crystal, symmetry, functional, remark, ΔE_mix vs. I-42m CaGa2SiN4 and I-42m CaGa2SiP4 [meV per atom]
CaGa2SiPN3, Cm, DFT-r2SCAN, doubtful: the cell and its end members may not have kept one structure, 106.4
Ga2CaSiP3N, "Cm, No. 8", SevenNet-0 (machine-learned potential), doubtful: the cell and its end members may not have kept one structure, 46.18